Formula & Space group & Case & Functional & B0 [GPa] \\
\hline
Co2AgCuSn4 & P2/m & - & PET-OMat-S (machine-learned potential) & 85 \\
Zn4S2SeTe & Pm & - & PET-MAD-S 1.6 (machine-learned potential) & 63 \\
Ti4Ag2LiCu & P4mm & periodic 1/1 multilayer & MACE-MPA-0 (machine-learned potential) & 74 \\
LaPt2AlSi & P4/nmm & - & MACE-MPA-0 (machine-learned potential) & 106 \\
ordered In0.5Ga0.5Sb & P3m1 & periodic 1/1 multilayer & DFT (PBEsol) & 46 \\
PdCoSi2 & Pmmn & - & SevenNet-l3i5 (machine-learned potential) & 98 \\
MnCrRhCo & P4/mmm & periodic 2/2 multilayer & PET-OMat-S (machine-learned potential) & 197 \\
In2AlGaSb2As2 & Pc & 2 + 2 superlattice & PET-OMAD-S (machine-learned potential) & 51 \\
CoPtNi2Cu2 & P3m1 & periodic 1/1 multilayer & PET-OMat-S (machine-learned potential) & 185 \\
Ta2SnSiC4 & P3m1 & 1 + 1 superlattice & PET-MAD-S 1.6 (machine-learned potential) & 180 \\
LaAg2 & P6/mmm & - & DFT (r2SCAN) & 58 \\
BaSrZrSnO6 & P4/mmm & periodic 2/2 multilayer & MACE-MPA-0+D3(BJ) (machine-learned potential) & 148 \\
In3AlPNSb2 & Pmm2 & 1 + 1 superlattice & PET-OMAD-S (machine-learned potential) & 63 \\
LaLuTa2O8 & C2 & 1 + 1 superlattice & SevenNet-0 (machine-learned potential) & 139 \\
ordered Al0.5Ga0.5P & P-4m2 & periodic 2/2 multilayer & GFN1-xTB (tight binding) & 70 \\
Mg3In3Ge2 & Pm & - & PET-MAD-S 1.6 (machine-learned potential) & 43 \\